With DSH, we obtain for a Ce_Ti center in ramsdellite-type TiO2 (1 in 8) a calculated largest gap near EF of 5.305 eV and a calculated ε(lowest unoccupied) − ε(highest occupied) of 5.305 eV. Experimentally, undoped TiO2 (phase not stated) has a band gap of 3.0 eV (298 K).
Calculations on NaBa4Ta3O12 (Im-3m) with r²SCAN+rVV10 (remark: doubtful) yield a hole effective mass mh* harmonically averaged over directions of 3.464 m0.
Calculations on the (100) surface plane of tetragonal MgLaIrSi2 (No. 119) (6.2 Å film) with DFT (PBEsol) yield a density of states within about 0.2 eV of the Fermi energy of 0.621 states/eV per atom.
Calculations on the (110) surface plane of cubic Rh2NiGe (No. 225) (4.2 Å film) with hybrid DFT (HSE06) yield a calculated bandgap energy of 0.00 eV.
Calculations on monoclinic VWAs8 (No. 5) with SevenNet-0 (machine-learned potential) yield an E_f of -0.07 eV per atom.
With DFT (PBEsol), we obtain for a neutral In vacancy (site 2 of 2) in MoPt12In3 (P4/mmm) (32-atom cell, from the pure elements) an energy of formation of 2.72 eV.
Calculations on S substituting for As in NiAs-type AlAs (P63/mmc) (16.7% S) with revTPSS yield a density of states within about 0.4 eV of the Fermi energy of 0.162 states/eV per atom.
With DFT (r2SCAN), we obtain for a Pt_Co center in cubic Laves phase TiCo2 (1 in 16) a density of states within about 0.4 eV of the Fermi energy of 1.329 states/eV per atom.
Calculations on a neutral v_As center in monoclinic CsNaPtAs2 (No. 15) (30-atom cell) with DFT (r2SCAN) yield a calculated ε(lowest unoccupied) − ε(highest occupied) of 0.028 eV.
Calculations on the (110) surface of Fe5Co3PdNi (P4mm) (3.8 Å film) with HISS yield a density of states within about 0.2 eV of the Fermi energy of 0.183 states/eV per atom, a spin polarization near the Fermi level of 36.06 % and a maximum local spin moment of 3.391 Bohr magnetons.
With HSE12s, we obtain for a S_Te center in rhombohedral Pd2Te3 (No. 167) (1 in 18) a density of states within about 0.4 eV of the Fermi energy of 0.437 states/eV per atom.
Calculations on an Al_Ge center in orthorhombic Sr2Rh5Ge4 (No. 69) (1 in 12) with DFT (PBEsol) yield a density of states within about 0.4 eV of the Fermi energy of 0.375 states/eV per atom.
Calculations on a sheet of tetragonal Eu3Bi2S4F4 (No. 139) (2 layers) with r²SCAN+D3(BJ) yield a net magnetic moment μ of 1.59 μB per atom.
Calculations on monoclinic Ag2SiTe3 (No. 9) with PBE0 yield a calculated largest gap near EF of 1.735 eV and a calculated ε(lowest unoccupied) − ε(highest occupied) of 1.735 eV.
Calculations on a sheet of orthorhombic Sn2ZnO3 (No. 31) (1 layer) with rVV10 yield an ionization potential (IP) of 5.44 eV.
Calculations on a Ni_Al center in cubic AlSb (1 in 27) with DFT (r2SCAN) yield an a-axis lattice constant of 6.162 Å, an average bond length at the dopant site (4 nearest neighbors) of 2.521 Å and a change in cell volume per atom of -0.756 %.